Calculated properties

At the MS2 level, ordered KI<sub>0.5</sub>Cl<sub>0.5</sub> [P4/mmm, no. 123] (remark: doubtful: it includes the strain energy of another functional's geometry) shows an energy relative to the composition-weighted average of KCl and KI in their Fm-3m forms of 54.71 meV/atom.